With r2SCAN molecular dynamics, we obtain for the recoil ejection of P from the surface of bare GaP(110) surface (single recoil event of 11.29 eV, P knocked outward at 0° to the surface normal, starting 2.13 Å below the highest atom, 4 P-Ga bonds to the substrate, 1.25 nm² supercell at 0 K) a sphere-integrated magnetic moment on the P after 65.72 fs of 0.28 μ_B, a sphere-integrated magnetic moment on the P after 77.92 fs of 0.32 μ_B, a sphere-integrated magnetic moment on the P after 96.17 fs of 0.96 μ_B, a sphere-integrated magnetic moment on the P after 115.81 fs of 1.11 μ_B and a sphere-integrated magnetic moment on the P after 135.89 fs of 1.20 μ_B.